Simulation summary

PBEsol gives a (110)-oriented Ba2LaAu surface (space group P4mm, #99) (8.3 Å film) a density of states within about 0.2 eV of the Fermi level of 1.395 states/eV per atom.

PBEsol+DMFT gives Ti3Au5 (space group P4/mmm, #123) a largest lasting moment of a d shell in the paramagnet of 0.435 μB and a largest instantaneous moment of a d shell of 1.700 μB.

HSE06 gives BaSrCoVO6 (space group F-43m, #216) (remark: doubtful) a calculated band gap of 2.55 eV.

r²SCAN+SOC gives the (010) surface of RuBiAs (space group P21/c) (9.7 Å film) a work function of 4.44 eV.

optPBE-vdW gives Mg2Sc2MnS6 (space group C2/m, #12) a net moment of 0.45 μB per atom.

r2SCAN predicts that a Cr_Mn center in Nb6MnAl (space group Pm-3, #200) (1 in 4) has a density of states within about 0.4 eV of the Fermi level of 0.748 states/eV per atom.

vdW-DF-C09 predicts that ruthenium dioxide (space group C2/m, #12) has an energy of formation of -1.22 eV per atom. Measurements on RuO2 (tetragonal, P42/mnm) find a formation enthalpy of -305 kJ/mol (298 K).

OFR2 gives Ti3NbAl12 (space group Im-3m, #229) a density of states within about 0.4 eV of the Fermi level of 0.564 states/eV per atom and an energy of mixing from TiAl3 and NbAl3 in the Pm-3m structure of 0.657 meV/atom.

r2SCAN gives a (10-10)-oriented Mg3VRh4 surface (space group R-3m, #166) (5.0 Å film) a surface energy of 2.02 J/m².

MEAM (force field) predicts that PdNi5 (space group P-62m, #189) has a shear modulus (Hill average) of 80.78 GPa, a Young's modulus (Hill average) of 211.7 GPa, an elastic constant C11 of 312.4 GPa, an elastic constant C12 of 149.3 GPa, an elastic constant C13 of 104.8 GPa and an elastic constant C33 of 335.2 GPa.

r²SCAN+D3(BJ) predicts that a Bi_Te center in K2Li2SeTe (space group P4mm, #99) (1 in 4) has a net spin moment of the cell of 1 μB and a largest spin moment on one atom of 0.364 μB.

r²SCAN+rVV10 predicts that a Ni_Ti center in trititanium aluminide (space group P6_3/mmc, #194) (1 in 18) has a substitution energy of 0.54 eV.

r2SCAN gives a Ga_Cd center in H2Cd2SO6 (space group C2/c, #15) (1 in 8) a lattice constant a of 11.53 Å, a lattice constant b of 7.682 Å, a lattice constant c of 6.495 Å, a mean distance from the doped site to its 8 nearest neighbours of 2.156 Å and a change in volume per atom of -1.042 %.

HSE06 gives a (001)-oriented K2HgTe2 surface (space group C2/m, #12) (8.4 Å film) (remark: doubtful: it includes the strain energy of another functional's geometry) a surface energy of 0.05 J/m².

HSE06 predicts that the (010) surface of Zr8N2O (space group C2/m) (7.6 Å film) has a work function of 2.91 eV.

PBEsol gives a (100)-oriented YScSb surface (space group P4/nmm, #129) (4.3 Å film) a surface energy of 1.29 J/m².